InSc$_2$AlO$_6$ (R3) / r²SCAN (remark: doubtful: it includes the strain energy of another functional's geometry) / energy relative to the composition-weighted average of InSc$_3$O$_6$ and InAl$_3$O$_6$ in their R3 forms 17.40 meV per atom